Simulation summary

Compound & Space group & System & Functional & Remark & Result \\
\hline
the gas-phase ion-pair formation e⁻ + AlH(nBu) → AlH⁻ + nBu⁺ (rearranged) + e⁻ & - & - & r2SCAN-D4//ωB97X-D3(BJ) & not checked against measurements & thermochemical onset at 0 K 8.59 eV \\
otherwise H-covered Si(110) & - & band of the umbrella of SiH3 bonded to Si (one mode per cell) at the reacting site after the step Si2H6(g) → Si2H5* + H* (at two bonded surface atoms (bare Ge and bare Ge)), 1.3 nm² cell & DFT-PBEsol & not checked against measurements; the product may have lower forms; rough, from few k-points & in-plane infrared intensity I$_{x}$ + I$_{y}$ per cell 300 km/mol \\
4H-SiC(11-20), otherwise H-terminated & - & reaction C3H8(g) → CH(CH3)2* + H* (dissociative adsorption; CH(CH3)2 goes to the Si atom and H to the C atom) at two bonded surface atoms (bare Si and bare C), lateral cell area of 1.07 nm² & RPBE//r2SCAN+rVV10 & r2SCAN+rVV10 missed its lab check on barriers; a lower path may exist & activation barrier relative to the adsorbed state 1.56 eV; transition-state energy relative to the separated reactants 1.81 eV; backward reaction barrier 3.08 eV; overall barrier height, largest energy difference between any state and a later, higher one 1.81 eV \\
NiSi & Pnma & interstitial Pt & optB86b-vdW on r2SCAN geometries & not checked against measurements; it pushes an atom of Ni off its site & dissolution energy of Pt, referenced to bulk Pt 0.49 eV \\
one W atom on free-standing monolayer 1H-MoS2 with O in place of both S atoms of one column & - & where it lands & r2SCAN+rVV10 & - & local magnetic moment on the W atom from Hirshfeld partitioning 0.00 Bohr magnetons; total spin moment M$_{tot}$ 0 Bohr magnetons \\
gaseous YMe2⁻ & - & anion of: dimethylyttrium & ωB97M-V//ωB97X-D3(BJ) & - & ground-state spin multiplicity (2S + 1) 1 \\
tetragonal Zr$_{3}$Al$_{2}$ & P4$_{2}$/mnm & r2SCAN-relaxed structure & LAK + Boltzmann transport with a constant relaxation time & the same calculation in r2SCAN missed its lab check on Hall coefficients for a constant mean free path; so anisotropic that a polycrystal's value can lie far from the mean & ordinary R$_{H}$ at 295 K (H ∥ a, low-field limit, negative if electron-like) 0.696 ×10⁻¹⁰ m³/C; weak-field ordinary Hall constant at 295 K for a c-axis field (positive if hole-like) 7.27 ×10⁻¹⁰ m³/C; ordinary Hall coefficient R$_{0}$ in the weak-field limit at 295 K, averaged over directions (negative for electron-like carriers) 2.89 ×10⁻¹⁰ m³/C \\
Al(N(CH3)2)Cp adsorbed on Al-terminated γ-TiAl(110) & - & - & rev-vdW-DF2 & - & d$_{min}$(Al–Ti), adsorbate Al to surface Ti 2.61 Å; shortest bond from adsorbate Al to surface Al 2.69 Å; d$_{min}$(N–Al), adsorbate N to surface Al 2.03 Å; internal Al-N bond length of the adsorbate 1.99 Å; internal C-N bond length of the adsorbate 1.48 Å; internal Al-C bond length of the adsorbate 2.13 Å \\